HSE predicts that interstitially incorporated H close to where the SiO$_{2}$ film meets the Si(001) substrate in model 2 (1.1 Å into the Si from interface 1, bonded to 2 Si at charge +1, bonded to 1 Si at charge -1) (remark: one site in one model; includes a wider rearrangement of the stack; its depth differs with its charge; this method missed its lab check) has a U_eff (q = 0) of -0.20 eV.
TASK gives interstitial H near the interface of amorphous La2O3 on amorphous SiO2 (5.3 Å into the amorphous La2O3 from interface 2, bonded to 1 O at charge +1, bonded to 3 La at charge -1) (remark: one site in one model; the H stays a proton, with its electrons on the stack's own atoms; not converged with the cell's size; the same calculation in HSE06 missed its lab check) a U_eff (q = 0) of -2.77 eV.
TASK gives a silicon vacancy near the interface between SiO$_{2}$ and Si$_{0.75}$Ge$_{0.25}$(110) strained to the Si lattice (z = 2.9 Å into Si$_{0.75}$Ge$_{0.25}$, with z = 0 at interface 1, site surrounded by 2 Ge and 2 Si nearest neighbours) (remark: one site in one model; includes a wider rearrangement of the stack; the carrier is trapped on other atoms nearby; its rebonding leaves an atom further out short of a bond; not converged with the cell's size; the same calculation in HSE06 missed its lab check) a U_eff (q = 0) of 1.06 eV and a U_eff (q = -1) of -0.19 eV.
TASK predicts that carbon on the silicon site near the interface of nitrided SiO$_{2}$ on 4H-SiC(11-20) (in 4H-SiC, 3.7 Å from interface 1, site coordinated by 4 C) (remark: one site in one model; the same calculation in HSE06 missed its lab check) has a U_eff (q = 0) of 3.09 eV and a U_eff (q = -1) of 0.25 eV.
HSE gives a Ga vacancy near the SiO$_{2}$/GaN interface, polar faces (5.9 Å deep in GaN from interface 1, the Ga-polar (0001) face of GaN in contact with SiO$_{2}$, 4-fold N coordinated) (remark: one site in one model; the defect moves or rebonds away from this site; not converged with the cell's size; an unsure charge correction; this method missed its lab check) a U_eff (q = +3) of 0.68 eV.
HSE gives interstitial O near the interface of amorphous HfO2 on amorphous InGa3Zn2O8 (6.3 Å into the amorphous InGa3Zn2O8 from interface 1, bonded to 1 Ga + 1 O at charge +1, bonded to 1 Ga + 1 In + 2 Zn at charge -2) (remark: one site in one model; includes a wider rearrangement of the stack; the defect moves or rebonds away from this site; not converged with the cell's size; its depth differs with its charge; this method missed its lab check) a U_eff (q = 0) of 1.62 eV and a U_eff (q = -1) of -1.49 eV.
HSE predicts that interstitial H near the interface of amorphous La2O3 on amorphous HfO2 (0.7 Å into the amorphous La2O3 from interface 1, bonded to 1 O at charge +1, bonded to 1 Hf + 2 La at charge -1) (remark: one site in one model; not converged with the cell's size; its depth differs with its charge; this method missed its lab check) has a U_eff (q = 0) of -3.57 eV.
HSE predicts that an N vacancy near the interface of SiO$_{2}$ on the polar faces of Al$_{0.25}$Ga$_{0.75}$N (Al$_{0.25}$Ga$_{0.75}$N (000-1) N-face against SiO$_{2}$, interface 2, 5.9 Å into Al$_{0.25}$Ga$_{0.75}$N, site bonded to 2 Al + 2 Ga) (remark: one site in one model; this method missed its lab check) has a U_eff (q = 0) of 0.16 eV.